Task: estimate the rev-vdW-DF2 result for Rh(EtCp)(chd) adsorbed on Rh(111) (chd: 1,3-cyclohexadiene).
Answer: adsorption-induced change in zero-point energy -0.09 eV, net Bader charge of the adsorbate 0.18 e, work function shift on adsorption at 1 adsorbate per 1.57 nm² -1.57 eV and top harmonic vibrational frequency of the adsorbed species 3113 cm-1

Task: estimate the PW6B95-D3(BJ)//ωB97X-D3(BJ) result for the homogeneous gas-phase protolytic reaction between TiCl4 and HI producing TiCl3I and HCl (remark: the same calculation in ωB97M-V missed its lab check on activation energies).
Answer: activation enthalpy ΔH‡ at 298 K for the singlet pathway from isolated reactants 58.5 kJ mol⁻¹

Q: What does GGA-PBEsol give for the band of the antisymmetric deformation of CH3 bonded to N (the higher in wavenumber of 2 such; 3 modes per cell) at the reacting site after the step Si-H* + Hf(NEtMe)4 → Si-Hf(NEtMe)3* + HNEtMe on Si(111), with one H on each top Si atom (1.2 nm² cell) (remark: not checked against measurements; the product may have lower forms; rough, from few k-points)?
A: The IR intensity per cell summed over both in-plane directions is 40 km/mol.

Q: What does r²SCAN+rVV10 give for perovskite-structured KTaO3 (coherently strained (001) film, biaxial ε∥ = -1%, P4mm symmetry, referred to pseudocubic axes with b ≥ a) (remark: not checked against measurements)?
A: The a-axis lattice constant is 3.942 Å, the cell length b is 3.942 Å, the lattice constant c is 4.003 Å, the volume per formula unit is 62.21 Å^3 and the average bond angle at anions shared by neighboring octahedra is 177.9 °.

Task: estimate the RPBE ΔSCF on r²SCAN+rVV10 geometries result for a surface Ru atom (bonded to 9 Ru, and to O of the adsorbate; 1.2 Å below the adsorbate-free surface's top heavy atom) beside intact adsorbed EtOH on Ru(0001)-p(2×2)-O (θ = 1/4, hcp sites) (θ = 0.99 nm⁻²).
Answer: Ru 3d5/2 core-level binding energy (CLBE, Fermi-level reference, aligned to one measured peak) 279.72 eV and Ru 3d5/2 core-level shift with respect to the substrate line -0.27 eV

Q: What does PBE0-D3(BJ)/SMD//B3LYP-D4 give for the cleavage of the Si–Sn bond by aqueous OH⁻ in the SiH3-SnH3 cluster model of SiGeSn (1 M etchant, 3 more waters treated explicitly, direct channel with no intermediate adduct, distinct from the lowest-lying path found) (remark: this method missed its lab check; a structure keeps a stray imaginary mode)?
A: The Δ‡G at 25 °C (greatest increase from the reactants or any preceding local minimum) is 57.9 kJ mol⁻¹.

Q: What does r²SCAN give for an O atom (bonded to 4 In; 3.43 Å from the defect) at an O vacancy holding two H (charge 0; as two H on metals; the missing O was bonded to 2 In, 1 Ga and 1 Zn; nearest metals Zn at 1.9 Å, In at 2.2 Å, Ga at 2.3 Å, In at 2.6 Å and Zn at 3.1 Å) in amorphous In-Ga-Zn oxide (In:Ga:Zn = 2:1:2) (remark: not checked against measurements; a learned potential made the glass; includes a lasting rearrangement of the glass; with the core hole its sign may differ)?
A: The O 1s binding energy shift without final-state effects, relative to the O average in the defect-free film is 0.84 eV and the initial-state O 1s core-level binding energy shift relative to the same atom in the defect-free structure is 0.17 eV.

Task: estimate the r²SCAN + spin-orbit coupling result for LuOs2 in P6_3/mmc, hexagonal (remark: not checked against measurements).
Answer: ballistic-limit conductance per cross-sectional area, current crossing the (0001) plane 0.750 ×10¹⁵ S/m², ballistic-limit conductance per cross-sectional area, current crossing the (10-10) plane 0.421 ×10¹⁵ S/m², ballistic-limit conductance per cross-sectional area, current crossing the (11-20) plane 0.426 ×10¹⁵ S/m², ballistic-limit conductance per cross-sectional area, current crossing the (10-11) plane 0.561 ×10¹⁵ S/m² and direction-averaged specific Sharvin conductance 0.582 ×10¹⁵ S/m²

Q: What does HSE06 on r²SCAN geometries give for a Ga atom (bonded to 4 O at 1.85 to 1.88 Å) (the higher in coupling of 2 such) in amorphous multicomponent oxide with In, Ga and Zn cations in a mole ratio of 1:3:2 (sample 7, generated by quenching, no defect introduced) (remark: such values missed their lab check; a learned potential made the glass)?
A: The ⁷¹Ga quadrupole coupling constant (C_Q) is 16.3 MHz.

Task: estimate the PBE0-D3(BJ)//ωB97X-D3(BJ) result for the gas-phase dissociative ionization e⁻ + SiEtF → SiF⁺ + C2H5 + 2 e⁻ (remark: not checked against measurements).
Answer: thermochemical threshold Eth(0 K) 10.43 eV

Task: estimate the PBEsol ΔSCF on r²SCAN+rVV10 geometries result for a surface Si atom (bonded to 4 N; 3.2 Å below the surface's top heavy atom; one of 6 alike) of β-Si3N4 (10-10) facet functionalized with NH2 at 4.5/nm² and NH at 4.5/nm² (remark: its lab check passed, but had no case like this).
Answer: Si 2p3/2 photoelectron peak position on a vacuum-referenced binding-energy scale calibrated with one experimental line 105.42 eV

Q: What does CCSD(T)//ωB97X-D3(BJ) give for the gas-phase dissociative ionization e⁻ + isoprene → CH2CHCCH2 + CH3⁺ + 2 e⁻ (parent molecule: 2-methyl-1,3-butadiene)?
A: The thermochemical threshold Eth(0 K) is 13.72 eV.

Task: estimate the r²SCAN+rVV10 result for Ru(EtCp)2 adsorbed on bare Ti(0001) (molecular adsorption, coverage 0.84 nm⁻²) (remark: partly dissociated, with a bond stretched by over 18%; may include a change of the slab's magnetic state; the slab's magnetism is unchecked; the slab's magnetism is probably much exaggerated; at best metastable, as a reacted form is lower in r2SCAN+rVV10; some Bader basins are ill defined).
Answer: net Bader charge of the adsorbate -3.16 e

Q: What does rev-vdW-DF2 give for AlH3Cl* + MoO2Cl* → MoHO2Cl* + AlH2Cl* on Mo(110) (remark: this method missed its lab check; a bond is so stretched that an adsorbate may be little more than its pieces; the barrier may be far too high, as the path may not begin at the reactant's lowest pose; the path may not begin at the reactant's pose; only an estimate, as no saddle converged)?
A: The activation barrier from reactants adsorbed at infinite separation is 1.09 eV.

Task: estimate the ωB97X-D3(BJ) result for the reactant complex of the gas-phase protolysis ZrF4 + HCOOH → Zr(HCOO)F3 + HF (singlet).
Answer: S_rel (298 K, 1 bar, separated reactants as zero) -152.1 J/(mol K) and overall charge on the first reactant's atoms by Hirshfeld (stockholder) partitioning -0.17 e

Task: estimate the r²SCAN result for a Ni-vacancy complex in fcc Cu (in the lowest-lying minimum on its diffusion path) (remark: a rival form or path lies close; the same calculation in PBEsol missed its lab check).
Answer: relaxation volume -5.2 Å^3

Q: What does r²SCAN-D4/SMD//B3LYP-D4 give for the aqueous cleavage of the Ti-O bond of Ti(OH)3-OSi(OH)3 (a cluster model of a silicate of Ti) by water (pure-water hydrolysis, 3 explicit water molecules added) (remark: this method missed its lab check; the change with temperature is unreliable; the metal has fewer neighbors than in many solids, so may react far more easily than its film; the metal may hold too few waters; ωB97M-V's barriers on metals are below measured ones; forms with a further bridge, which can be much lower, were left out)?
A: The log10 k (Eyring, per bond, k in s⁻¹, 80 °C, pure water) is 8.2 and the log10 k (Eyring, per bond, k in s⁻¹, 160 °C, pure water) is 7.3.

Task: estimate the ωB97M-V/SMD//B3LYP-D4 result for the reaction of Si(NHSiH3)2(NH2)-NH2 (SiN cluster model) with liquid water to break the Si-N bond (3 additional explicit water molecules, pure water, associative mechanism) (remark: this method missed its lab check).
Answer: E_elec(RC) rel. to isolated reactants -36.3 kJ mol⁻¹, electronic energy of TS1 (Si–O bond formation) relative to the isolated reactants 30.7 kJ mol⁻¹, electronic energy of the adduct intermediate relative to the separated reactants -69.0 kJ mol⁻¹, electronic energy change from the isolated reactants to transition state 2 (Si-N bond dissociation) -56.8 kJ mol⁻¹ and electronic energy change from the isolated reactants to the product complex -81.2 kJ mol⁻¹

Q: What does TASK on r²SCAN geometries give for SnO2:F (P42/mnm, 2.08% of the O sublattice, [F] = 1.1×10²¹ cm⁻³) (periodic dopants in the neutral charge state, lattice vectors of the r2SCAN-relaxed undoped host, spin-orbit effects omitted) (remark: the same calculation in HSE06 missed its lab check)?
A: The computed band gap change of the undoped host at the same electron concentration in a jellium background is -0.021 eV, the absorption-edge blueshift for the pristine host with as many added electrons and a uniform compensating background is 1.390 eV, the optical mass of the pristine host at the same free-electron density with compensating jellium is 0.412 m_e and the unscreened ħω_p (undoped host, same electron count, jellium background) is 1.96 eV.

Task: estimate the transition-state theory on RPBE with PBEsol's prefactor result for an isolated Cu adatom on Pd(110) (remark: the same calculation in r2SCAN+rVV10 missed its lab check on barriers; the slab's magnetism may be an artefact).
Answer: k_hop per path along the easiest direction (T = 25 °C) 5.3e+06 s⁻¹, k_hop per path along the easiest direction (T = 100 °C) 7.3e+07 s⁻¹, k_hop per path along the easiest direction (T = 250 °C) 1.5e+09 s⁻¹ and k_hop per path along the easiest direction (T = 400 °C) 7.8e+09 s⁻¹

Task: estimate the r²SCAN ΔSCF on r²SCAN+rVV10 geometries result for a C atom (in C11H20O2; bonded to 3 H and C; one of 6 alike) of reacted 2,2,6,6-tetramethyl-3,5-heptanedione (enol) (turned into C12H23O2 (with CH3 from the slab, on Si)) on amorphous SiO2 bearing 4.1 silicon-bound CH3 groups per square nanometer (θ = 0.34 nm⁻²) (remark: not checked against measurements; one small patch, and a learned potential made the glass; other products may be lower).
Answer: core-level C 1s binding-energy shift (relative to C bonded to 3 H and C in gaseous Hthd, 1.54 Å from its heavy neighbour) -1.08 eV, initial-state part of the C 1s shift (relative to C bonded to 3 H and C in gaseous Hthd, 1.54 Å from its heavy neighbour) -0.42 eV and final-state (screening) part of the C 1s shift (relative to C bonded to 3 H and C in gaseous Hthd, 1.54 Å from its heavy neighbour) -0.66 eV

Q: What does HSE give for C on N's site next to interstitial H in wurtzite AlN in P63mc (charge -1, spin 1/2, about Cs symmetry, nucleus: Al with 4 N at 1.85 to 1.90 Å, 4.06 Å from the atom with the most spin, mean of 2 alike) (remark: this charge is never the stable one; the isotropic part lacks core polarization)?
A: The smallest-magnitude principal component of A(²⁷Al) is 13.9 MHz, the principal ²⁷Al hyperfine coupling of second-largest magnitude is 13.9 MHz and the ²⁷Al principal hyperfine constant Aii (largest in magnitude) is 17.2 MHz.

Q: What does transition-state theory on r²SCAN+rVV10 give for tricarbonyl(trimethylenemethane)ruthenium adsorbed on a full inhibitor layer of trimethoxy(propyl)silane (bound by Si(nPr)(OMe)3 → SiC5H13O2* + CH2O* + ½ H2; 2.0 per nm²), less one molecule per cell, on W(110) (clean surface) (in-plane cell area 1.48 nm²) (remark: not checked against measurements; the adsorbed molecule has taken so much charge that it has all but reacted; the reference layer relaxed to a lower form; with estimated vibrations)?
A: The molecular desorption activation energy from the local Arrhenius slope at 250 °C is 4.78 eV, the log10(ν_des / s⁻¹) for desorption of the intact molecule at 250 °C is 20.3, the log10 of the molecular desorption rate constant in s⁻¹ at 150 °C is -36.7, the log10 of the molecular desorption rate constant in s⁻¹ at 250 °C is -25.7 and the log10 of the molecular desorption rate constant in s⁻¹ at 350 °C is -18.4.

Task: estimate the r²SCAN-D4/SMD//B3LYP-D4 result for the Si–H oxidation reaction between Si(OH)2F-H and H2O2 in water (3 extra explicit H2O, [etchant] = 1 M, multistep oxidation, not the lowest path found) (remark: this method missed its lab check).
Answer: Δ‡G at 25 °C (greatest increase from the reactants or any preceding local minimum) 61.1 kJ mol⁻¹